Formula, Symmetry, Method, Remark, Formation energy from the elements [eV/atom]
PdNi₅, P6̄m2, r2SCAN, doubtful: it includes the strain energy of another functional's geometry, 0.11